Simulation summary

- Cr1 Pd1 Se4 in No. 10: HLE17 density of states N(E) averaged over approximately EF ± 0.2 eV 0.399 states/eV per atom, electron spin polarization in an energy window around EF 28.91 %, maximum site-projected spin moment 3.376 μB
- Co1 Ir2 Pt1 Si5 in No. 156: HSE06 hybrid DFT density of states N(E) averaged over approximately EF ± 0.2 eV 0.304 states/eV per atom
- V2Pt3Zn in P4/mmm, +0.8% biaxial strain in the (110) plane: GGA-PBEsol density of states N(E) averaged over approximately EF ± 0.2 eV 0.586 states/eV per atom, strain energy 1.391 meV per atom, average of the two in-plane principal stresses (tension taken as positive) 2.520 GPa
- Al3 Cr1 in No. 139, +2% uniaxial strain along [001]: SOGGA11 (remark: not the ground state) density of states N(E) averaged over approximately EF ± 0.2 eV 0.564 states/eV per atom, electron spin polarization in an energy window around EF 25.66 %, maximum site-projected spin moment 1.845 μB
- Al4 As1 Ga1 N4 in No. 119: SCAN (remark: doubtful) density of states N(E) averaged over approximately EF ± 0.2 eV 0.103 states/eV per atom
- Ag1 Al1 Cu1 Pt1 in No. 47, +1.5% shear strain between [010] and [100]: WC density of states N(E) averaged over approximately EF ± 0.2 eV 0.377 states/eV per atom, average band velocity magnitude at EF 6.989 10⁵ m/s
- Ni8N in Fm-3m, +1.5% uniaxial strain along [001]: GGA-PBEsol density of states N(E) averaged over approximately EF ± 0.2 eV 1.401 states/eV per atom, electron spin polarization in an energy window around EF -41.40 %, maximum site-projected spin moment 0.608 μB, magneto-crystalline anisotropy energy per atom (positive values indicate an easy axis) -0.005 meV per atom, MCA energy density (+ easy axis, − easy plane) -0.086 MJ/m³, local orbital moment on the most magnetic species 0.021 μB
- Ca2 Cu1 O4 Sr1 in No. 65, on the lattice of Ca2CdCuO4: GGA-PBEsol density of states N(E) averaged over approximately EF ± 0.2 eV 0.158 states/eV per atom
- Ti2 W7 in No. 164, +3.6% uniaxial strain along [1-100], other dimensions held: MS0 density of states N(E) averaged over approximately EF ± 0.2 eV 0.700 states/eV per atom
- SrCuO2 in Cmcm, -2.4% uniaxial strain along [001]: rMS-RPBEl density of states N(E) averaged over approximately EF ± 0.2 eV 0.170 states/eV per atom
- Ca2Co3Cd in R-3m, spins parallel: GGA-PBEsol density of states N(E) averaged over approximately EF ± 0.2 eV 0.731 states/eV per atom, electron spin polarization in an energy window around EF -42.88 %, maximum site-projected spin moment 1.333 μB
- CaPt4In2Sn in R-3m: SOGGA density of states N(E) averaged over approximately EF ± 0.2 eV 0.366 states/eV per atom
- Se3 Sn2 Te1 Zn2 in No. 99: HSE06 hybrid DFT density of states N(E) averaged over approximately EF ± 0.2 eV 0.098 states/eV per atom
- Ti2W2C3 in R3m: mBEEF density of states N(E) averaged over approximately EF ± 0.2 eV 0.446 states/eV per atom
- Al5 Nb1 Ni2 in No. 139: GGA-PBEsol density of states N(E) averaged over approximately EF ± 0.2 eV 0.298 states/eV per atom, G_Hill 91.53 GPa, polycrystalline Young's modulus (Hill) 227.0 GPa, c11 263.3 GPa, c12 71.59 GPa, c13 100.7 GPa
- As2 Ca1 Cu4 in No. 166, +1.2% shear strain between [11-20] and [1-100]: WC density of states N(E) averaged over approximately EF ± 0.2 eV 0.220 states/eV per atom
- Ge1 La1 Pt1 Si1 in No. 63: optB86b-vdW density of states N(E) averaged over approximately EF ± 0.2 eV 0.348 states/eV per atom
- Al2 Ce1 Pt2 in No. 129: GGA-PBEsol (remark: doubtful) density of states N(E) averaged over approximately EF ± 0.2 eV 1.373 states/eV per atom
- Hf2 Mo1 Se3 Te3 in No. 156: DFT-LDA density of states N(E) averaged over approximately EF ± 0.2 eV 0.302 states/eV per atom
- Al2 C2 N3 V3 in No. 160: r2SCAN meta-GGA density of states N(E) averaged over approximately EF ± 0.2 eV 0.376 states/eV per atom
- Cr2PdTe6 in P-31m, -0.5% uniaxial strain along [11-20]: rev-vdW-DF2 density of states N(E) averaged over approximately EF ± 0.2 eV 0.442 states/eV per atom, electron spin polarization in an energy window around EF 34.60 %, maximum site-projected spin moment 2.683 μB, strain energy 0.091 meV per atom, uniaxial normal stress (compression negative) -0.244 GPa
- Ge5 Nb2 Si1 Ta1 in No. 5, +2.4% biaxial strain in the (001) plane: HSE03+SOC density of states N(E) averaged over approximately EF ± 0.2 eV 0.333 states/eV per atom
- TiMoTaC3 in P3m1, at 4 GPa: DFT-LDA density of states N(E) averaged over approximately EF ± 0.2 eV 0.399 states/eV per atom
- In in Im-3m: GGA-PBEsol density of states N(E) averaged over approximately EF ± 0.2 eV 0.448 states/eV per atom, average band velocity magnitude at EF 15.27 10⁵ m/s, c11 43.15 GPa, c12 44.97 GPa, c44 11.60 GPa
- As1 Se1 Ta1 in No. 71, on the lattice of TaAsTe: r2SCAN meta-GGA density of states N(E) averaged over approximately EF ± 0.2 eV 0.436 states/eV per atom
- K1 Ni2 S2 in No. 139: WC density of states N(E) averaged over approximately EF ± 0.2 eV 1.158 states/eV per atom
- N2 Ti1 V1 in No. 166, -2.4% uniaxial strain along [11-20]: MS-PBEl density of states N(E) averaged over approximately EF ± 0.2 eV 0.512 states/eV per atom, average band velocity magnitude at EF 4.955 10⁵ m/s
- Pd3TeSSe4 in P3m1: r²SCAN-L density of states N(E) averaged over approximately EF ± 0.2 eV 0.434 states/eV per atom
- CaBe2Ge2-type YIr2Si2, +1.2% uniaxial strain along [001]: r2SCAN meta-GGA density of states N(E) averaged over approximately EF ± 0.2 eV 0.480 states/eV per atom, strain energy 1.237 meV per atom, uniaxial normal stress (compression negative) 2.137 GPa
- ordered InAs0.2Sb0.8 in No. 160, +4.5% biaxial strain in the (0001) plane: r2SCAN meta-GGA density of states N(E) averaged over approximately EF ± 0.2 eV 0.055 states/eV per atom, strain energy 37.16 meV per atom, average of the two in-plane principal stresses (tension taken as positive) 3.650 GPa
- C4 Si3 Ta1 in No. 38, at 3 GPa: r2SCAN meta-GGA density of states N(E) averaged over approximately EF ± 0.2 eV 0.234 states/eV per atom
- Pt2 S5 Se1 Ti1 in No. 156, -1% biaxial strain in the (0001) plane: DFT-LDA density of states N(E) averaged over approximately EF ± 0.2 eV 0.126 states/eV per atom